Calculated properties

Task: estimate the r²SCAN result for MgZrIrGa (F$\bar{4}$3m).
Answer: electron effective mass m* 1.46 m0

Q: What does r2SCAN+D4 give for Sb$_2$OSe$_2$ (C2/m)?
A: The electron effective mass m* is 0.35 m0.